Computed values

An inhibitor layer of hexamethyldisilazane (bound by SiMe3(NHSiMe3) + H* → SiC3H9* + SiC3H11N) on a-SiO2 with an OH site density of 4.1 sites/nm² (1.45 nm² supercell, coverage of 0.7 molecules/nm²) was studied in r²SCAN+rVV10 (remark: one patch of a glass that a learned potential made; the slab has a lower form), where its mean interatomic distance of the Si-O bonds to the surface equals 1.65 Å, its mean Q_Bader of a molecule's largest adsorbed fragment equals 0.88 e and its dipole moment change per cell with respect to the uninhibited surface (positive end outward = positive) equals 0.07 e Å.